DFT results

DFT-r2SCAN run on monoclinic Na2La14Ge7Te8 (C2/m) finished: calculated density = 5.54 g/cm3, formation energy with respect to competing phases = 118 meV/atom, cohesive energy Ec = 4.65 eV per atom, DOS at the Fermi level = 0.18 per eV per atom
DFT-r2SCAN run on orthorhombic CoZnB (Cmcm) finished: calculated density = 7.67 g/cm3, formation energy with respect to competing phases = 75 meV/atom, DOS at the Fermi level = 0.29 per eV per atom
DFT-r2SCAN run on orthorhombic FeNiB2 (Amm2) finished: calculated density = 7.10 g/cm3, formation energy with respect to competing phases = -8 meV/atom, DOS at the Fermi level = 0.28 per eV per atom
r²SCAN+rVV10 run on cubic LiRuRhSn (F-43m) finished: calculated density = 9.47 g/cm3, formation energy with respect to competing phases = 159 meV/atom, cohesive energy Ec = 4.64 eV per atom, DOS at the Fermi level = 0.85 per eV per atom
DFT-r2SCAN run on YCu3Ti4O12 (Im-3) finished: calculated density = 5.42 g/cm3, formation energy with respect to competing phases = 32 meV/atom, cohesive energy Ec = 6.09 eV per atom, DOS at the Fermi level = 0.27 per eV per atom
DFT-r2SCAN run on Al2Se3 (P61) finished: calculated density = 3.81 g/cm3, cohesive energy Ec = 3.96 eV per atom [measured: Al2Se3 (defect wurtzite, P63mc): density 3.91 g/cm³; Al2Se3 (phase not stated): cohesive energy 3.93 eV per atom (heats of formation)]
DFT-r2SCAN run on hexagonal Hf3CuBe5 (P-62m) finished: calculated density = 8.85 g/cm3, formation energy with respect to competing phases = 43 meV/atom, cohesive energy Ec = 4.84 eV per atom, DOS at the Fermi level = 0.51 per eV per atom
DFT-PBEsol run on orthorhombic ScTi3Pt3AuGe4 (Pmm2) finished: calculated density = 9.76 g/cm3, formation energy with respect to competing phases = 38 meV/atom
DFT-r2SCAN run on monoclinic Ca8Gd15AuO32 (C2/m) finished: calculated density = 6.14 g/cm3, formation energy with respect to competing phases = 98 meV/atom, cohesive energy Ec = 6.39 eV per atom
DFT-r2SCAN run on Zr3Ga2 (P4/mbm) finished: calculated density = 6.86 g/cm3, formation energy with respect to competing phases = -10 meV/atom, cohesive energy Ec = 5.17 eV per atom, DOS at the Fermi level = 0.66 per eV per atom
r²SCAN+rVV10 run on monoclinic MgZnGa2Al2Te2Se6 (C2) finished: calculated density = 4.61 g/cm3, formation energy with respect to competing phases = 30 meV/atom, cohesive energy Ec = 3.58 eV per atom
DFT-r2SCAN run on monoclinic Ta4Ag (C2/m) finished: calculated density = 15.40 g/cm3, cohesive energy Ec = 6.91 eV per atom, DOS at the Fermi level = 0.97 per eV per atom
DFT-r2SCAN run on Ca2Y2HfCO2N2 (P4/nmm) finished: calculated density = 6.08 g/cm3, formation energy with respect to competing phases = 45 meV/atom, cohesive energy Ec = 6.41 eV per atom, DOS at the Fermi level = 0.04 per eV per atom
DFT-PBEsol run on tetragonal LuTiSi (P4/nmm) finished: calculated density = 7.37 g/cm3, formation energy with respect to competing phases = 1 meV/atom, DOS at the Fermi level = 0.82 per eV per atom
DFT-r2SCAN run on tetragonal Cs5As3O10 (P4_12_12) finished: calculated density = 4.57 g/cm3, formation energy with respect to competing phases = -15 meV/atom, cohesive energy Ec = 4.03 eV per atom
DFT-r2SCAN run on orthorhombic BaIn2O4 (Pnma) finished: calculated density = 7.20 g/cm3, formation energy with respect to competing phases = -18 meV/atom, cohesive energy Ec = 4.77 eV per atom
DFT-r2SCAN run on hexagonal ThCu4Zn (P6_3mc) finished: calculated density = 9.89 g/cm3, cohesive energy Ec = 4.00 eV per atom, DOS at the Fermi level = 0.111 per eV per atom
DFT-r2SCAN run on Ba13Au14Sb14 (P-3) finished: calculated density = 7.92 g/cm3, formation energy with respect to competing phases = 16 meV/atom, cohesive energy Ec = 3.70 eV per atom, DOS at the Fermi level = 0.16 per eV per atom
DFT-r2SCAN run on Ta3Co16 (R3) finished: calculated density = 11.05 g/cm3, cohesive energy Ec = 5.22 eV per atom, DOS at the Fermi level = 0.733 per eV per atom
DFT-r2SCAN run on CaMg7O8 (Fm-3m) finished: calculated density = 3.55 g/cm3, formation energy with respect to competing phases = 64 meV/atom, cohesive energy Ec = 5.24 eV per atom
DFT-r2SCAN run on monoclinic Ca2CuAlAs2Se (P2/m) finished: calculated density = 4.36 g/cm3, formation energy with respect to competing phases = 26 meV/atom, cohesive energy Ec = 4.07 eV per atom
r²SCAN+U+rVV10 run on triclinic metavanadic acid (P-1) finished: calculated density = 2.80 g/cm3, formation energy with respect to competing phases = 53 meV/atom
r²SCAN+rVV10 run on cubic disodium tetrachloromercurate (Fd-3m) finished: calculated density = 3.65 g/cm3, formation energy with respect to competing phases = 29 meV/atom, cohesive energy Ec = 2.74 eV per atom
DFT-r2SCAN run on kesterite-type Cu2ZnSiTe4 finished: calculated density = 5.71 g/cm3, formation energy with respect to competing phases = 9 meV/atom, cohesive energy Ec = 3.11 eV per atom [measured: Cu2ZnSiTe4 (tetragonal): density 5.795 g/cm³ (from X-ray cell)]